| Formula | Symmetry | Method | Result |
|---|---|---|---|
| Rh2TaGa | #139 | r2SCAN | states at the Fermi level per eV per atom of its element (Rh 4d) 0.26; states at the Fermi level per eV per atom of its element (Ta 5d) 0.44; states at the Fermi level per eV per atom of its element (Ga 4s) 0.003; states at the Fermi level per eV per atom of its element (Ga 4p) 0.14 |
| CsLuFeSe3 | #11 | r2SCAN+rVV10 | electrons per atom (filled shells, Cs 5p) 6.0; band centre from the valence band top (filled shells, Cs 5p) -8.84 eV; electrons per atom (filled shells, Lu 5d) 1.9; electrons per atom (filled shells, Lu 4f) 14; band centre from the valence band top (filled shells, Lu 4f) -4.77 eV; electrons per atom (filled shells, Fe 3d) 6.4 |